Computed values

## 4H-SiC (No. 186), rhenium-on-silicon substitution, 4H polytype, charge +2, spin 1/2, on the quasi-cubic site of Si, about C1 symmetry, nucleus: Re with 4 C at 1.94 to 1.95 Å, part of the defect and with the most spin
PBEsol on HSE06 geometries results
remark: transition-metal guests' couplings missed their lab check; the orbital term is left out, and may be large
axial ¹⁸⁷Re hyperfine coupling b (A∥ = a + 2b): -148 MHz

## cubic diamond (C), substitutional rhenium atom, charge +1, spin 1, about Td symmetry, nucleus: Re with 12 C at 1.85 to 2.59 Å, part of the defect and with the most spin
PBEsol on HSE06 geometries results
remark: transition-metal guests' couplings missed their lab check; the orbital term is left out, and may be large
axial ¹⁸⁷Re hyperfine coupling b (A∥ = a + 2b): 0.00 MHz

## beta-Ga2O3, rhenium-on-gallium substitution, charge +2, spin 1, on the Ga site with 6 O at a mean 2.00 Å, about C1 symmetry, nucleus: Re with 6 O at 1.88 to 2.05 Å, part of the defect and with the most spin
DD-PBE0 on HSE06 geometries results
remark: transition-metal guests' couplings missed their lab check; the orbital term is left out, and may be large
axial ¹⁸⁷Re hyperfine coupling b (A∥ = a + 2b): 121 MHz